{"compound": "pristine Co(0001) surface", "system": "reaction WF6 → WF5* + F* (dissociative adsorption), 0.84 nm² cell", "method": "r2SCAN+rVV10", "remark": "the saddle covers only a later part of the step", "Bader charge of the reacting Co atom at the transition state [e]": -0.21, "Bader charge of the reacting W atom at the transition state [e]": 2.56, "Bader charge of the reacting F atom at the transition state [e]": -0.71}